Calculated properties

* TaTiSi2 [Pmc21]: GGA-PBEsol a 3.688 Å, b lattice parameter 4.976 Å, unit-cell parameter c 6.420 Å, density 8.034 g cm⁻³, mean nearest-neighbor separation 2.475 Å, shortest nearest-neighbor distance 2.391 Å
* In3GaN4 [Pm]: GGA-PBE a 6.985 Å, b lattice parameter 3.476 Å, unit-cell parameter c 10.45 Å